(101) surface of α-cristobalite SiO2 with 4.9 Q³ silanols per nm², reaction Zn-O-H* + InMe3 → Zn-O-InMe2* + CH4 (next cycle's ligand exchange; following O-H* + ZnMe2 → O-ZnMe* + CH4 and then O-ZnMe* + H2O → O-Zn(OH)* + CH4; the grafted Zn is bonded to one O and one OH of the surface), cell area 1.63 nm² by RPBE//r2SCAN+rVV10 (remark: r2SCAN+rVV10 missed its lab check on barriers; a lower path may exist; other bonds change too) => reverse barrier height measured from the adsorbed product state 1.54 eV
(0001) face of beta-Si3N4 carrying 6.0 NH2 and 6.0 NH groups per square nanometer, etch step (*N)2(*NH)Hf(NH2) + HCl(g) → (*N)2(*NH)HfCl + NH3(g) (HCl replacing NH2; Hf in place of the reacting Si atom; the site also has a dative bond to *NH), cell area 1.50 nm² by r2SCAN+rVV10 (remark: this method missed its lab check on barriers; a barrierless path may exist; a higher saddle may lie on the way; the saddle covers only a later part of the step; the saddle covers only part of the step; the saddle may be that of another motion) => activation energy of the reverse reaction starting from the adsorbed products 0.26 eV